| compound | system | functional | remark | result |
|---|---|---|---|---|
| clean, distorted cubic TaN(100) surface | F atom (bonded to Si, and to Ta of the surface; one of 3 alike) of intact adsorbed SiF4, coverage 0.65 per nm² | r2SCAN+rVV10 | the thin slab distorts; the surface is metastable, as it has a lower form; partly dissociated, with a bond stretched by over 18% | bond length F-Si 1.85 Å; bond length F-Ta (to the surface) 2.10 Å; height above the adsorbate-free surface's top heavy atom 1.4 Å |
| Si(100)(2×1) with 0.5 ML OH and 0.5 ML H paired on each dimer, with OH confined to one side of the row | F atom (bonded to Si of the surface; one of 2 alike) of reacted SF4 (split into F2S (with no bond to the surface) and 2 × F (on Si)), coverage 0.85 per nm² | r2SCAN+rVV10 | the surface is metastable, as it has a lower form; other products may be lower | bond length F-Si (to the surface) 1.62 Å; height above the adsorbate-free surface's top heavy atom 0.2 Å |